We ran GFN1-xTB (tight binding) on a Sb dopant on a Ge site (site 2 of 7) in ordered Si0.5Ge0.5 [Cm, #8] (1/21 substitution) and found that its calculated gap between filled and empty levels is 0.000 eV. We ran PBEsol on a vanadium dopant on a Hf site (site 2 of 2) in ordered Hf0.75Zr0.25O2 [Amm2, #38] (1/6 substitution) and found that its net spin moment of the cell is 1 μB and its largest spin moment on one atom is 0.944 μB. When a (001)-oriented surface of Co3B [Pnma, #62] (6.5-Å-thick slab) is calculated with PBEsol, the surface energy is 3.1 J/m2. When CaMg3H8 [Immm] is calculated with PET-OMat-S (machine-learned potential), the transverse speed of sound in a polycrystal is 3.753 km/s and the elastic Debye temperature is 552.6 K. When a (10-10)-oriented surface of Zr2NbN3 [P-3m1, #164] (5.5-Å-thick slab) is calculated with PBE, the work function is 3.2 eV. We ran LDA on TiSn3S4TeSe3 [R3m, #160] and found that its calculated band gap is 0.0 eV. We ran HSE03 on SnSi2O6 [C2, #5] and found that its calculated widest gap near the Fermi level is 4.968 eV and its calculated gap between filled and empty levels is 4.968 eV. We ran PBE on the (11-20) surface of TaNbC2 [R-3m] (7.8 Å film) and found that its calculated band gap is 0.0 eV. When YScTa2Ga4As4 [C222, #21] is calculated with PET-MAD-S 1.6 (machine-learned potential), the volume is 18 Å³/atom. We ran optB88-vdW on a (010)-oriented surface of WMoC [Pna2_1, #33] (12.2-Å-thick slab) and found that its work function is 4.4 eV. We ran PET-MAD-S 1.6+D3(BJ) (machine-learned potential) on a sheet of Nb4SiTe4 [Pbam, #55] (1-layer-thick film) and found that its cleavage energy is 0.4 J/m2. When ordered BiSbTe0.5S2.5 [Cm, #8] is calculated with PBE+D3(BJ), the mean electron mass is 0.61 m_e.